Computed values

a-SiO$_2$ with an OH site density of 4.1 sites/nm², reaction Ru(chd)(CO)3 → Ru(chd)(CO)2* + CO (Ru(chd)(CO)3 = tricarbonyl(1,3-cyclohexadiene)ruthenium) at a full inhibitor layer of acetic acid (bound by AcOH + OH* → C2H3O2* + H2O; 3.4 per nm²), slab cell with a surface area of 1.45 nm² | r²SCAN+rVV10 (remark: one patch of a glass that a learned potential made; the slab has a lower form) | Bader atomic charge of the O atom taking part in the reaction, at the transition state: -1.67 e | Bader atomic charge of the Ru atom taking part in the reaction, at the transition state: 0.76 e | Bader atomic charge of the C atom taking part in the reaction, at the transition state: 1.21 e
a-HfO$_2$ with an OH site density of 6.7 sites/nm², reaction O-H* + Hf(NEtMe)4 → O-Hf(NEtMe)3* + HNEtMe (Hf(NEtMe)4 = tetrakis(ethylmethylamido)hafnium) at a full inhibitor layer of butylphosphonic acid (bound by BuPO3H2 + OH* → PC4H10O3* + H2O; 3.3 per nm²), less one molecule per cell,, slab cell with a surface area of 1.19 nm² | r²SCAN+rVV10 (remark: one patch of a glass that a learned potential made) | Bader atomic charge of the O atom taking part in the reaction, at the transition state: -1.34 e | Bader atomic charge of the H atom taking part in the reaction, at the transition state: 0.45 e | Bader atomic charge of the Hf atom taking part in the reaction, at the transition state: 2.41 e | Bader atomic charge of the N atom taking part in the reaction, at the transition state: -1.20 e
a-Al$_2$O$_3$ with an OH site density of 7.2 sites/nm², reaction [C5HF6O2]* + Mo(CO)6 → [C5HF6O2]Mo(CO)5* + CO at a full inhibitor layer of hexafluoroacetylacetone (enol) (bound by Hhfac + OH* → C5HO2F6* + H2O; 2.7 per nm²), less one molecule per cell,, slab cell with a surface area of 1.11 nm² | r²SCAN+rVV10 (remark: one patch of a glass that a learned potential made; the slab has a lower form) | Bader atomic charge of the O atom taking part in the reaction, at the transition state: -1.21 e | Bader atomic charge of the Mo atom taking part in the reaction, at the transition state: 1.43 e | Bader atomic charge of the C atom taking part in the reaction, at the transition state: 1.22 e